First-principles data

Calculations on PF3-precovered Rh(111) (3.0 PF3 per nm²) with adsorbed CH3CH2I (1.01 nm² cell) with rev-vdW-DF2 yield a shortest adsorbate-to-substrate I–Rh bond distance of 2.64 Å, a d(C–H) in the adsorbate of 1.10 Å, a C–C bond distance in the adsorbate of 1.50 Å and a d(C–I) in the adsorbate of 2.26 Å.